{"compound": "HfTi5O6", "space_group": "P-6", "method": "PET-OMat-S (machine-learned potential)", "elastic constant C44 [GPa]": 163.2, "Poisson's ratio from the Hill-averaged bulk and shear moduli": 0.228, "isotropic aggregate VP [km s⁻¹]": 7.865, "speed of sound (shear waves, polycrystal) [km s⁻¹]": 4.667, "ΘD (elastic) [K]": 694.5}
{"compound": "CsLuF4", "space_group": "R-3m", "method": "PET-MAD-S 1.6 (machine-learned potential)", "elastic constant C44 [GPa]": 28.84, "Poisson's ratio from the Hill-averaged bulk and shear moduli": 0.304, "isotropic aggregate VP [km s⁻¹]": 3.958, "speed of sound (shear waves, polycrystal) [km s⁻¹]": 2.099, "ΘD (elastic) [K]": 268.1}
{"compound": "Bi2 O6 Ru1 Sc1", "space_group": "R3", "method": "MACE-MPA-0 (machine-learned potential)", "elastic constant C44 [GPa]": 50.55, "Poisson's ratio from the Hill-averaged bulk and shear moduli": 0.315, "isotropic aggregate VP [km s⁻¹]": 4.307, "speed of sound (shear waves, polycrystal) [km s⁻¹]": 2.241, "ΘD (elastic) [K]": 313.4}
{"compound": "Cd1 Cl3 Mg2 P1", "space_group": "P4/mmm", "method": "PET-OMAD-S (machine-learned potential)", "elastic constant C44 [GPa]": 30.76}
{"compound": "SiWN2", "space_group": "P3m1", "method": "PET-OMat-S (machine-learned potential)", "elastic constant C44 [GPa]": 135.2, "Poisson's ratio from the Hill-averaged bulk and shear moduli": 0.264, "isotropic aggregate VP [km s⁻¹]": 7.175, "speed of sound (shear waves, polycrystal) [km s⁻¹]": 4.061, "ΘD (elastic) [K]": 612.9}
{"compound": "ordered ZnS0.5Te0.5", "space_group": "P3m1", "method": "PET-MAD-S 1.6 (machine-learned potential)", "elastic constant C44 [GPa]": 24.71, "Poisson's ratio from the Hill-averaged bulk and shear moduli": 0.290, "isotropic aggregate VP [km s⁻¹]": 4.350, "speed of sound (shear waves, polycrystal) [km s⁻¹]": 2.365, "ΘD (elastic) [K]": 272.6}
{"compound": "R8 Si", "method": "PET-MAD-S 1.6 (machine-learned potential)", "elastic constant C44 [GPa]": 62.32}
{"compound": "geikielite (MgTiO3)", "space_group": "R-3", "method": "rigid-ion Morse (force field)", "elastic constant C44 [GPa]": 56.58}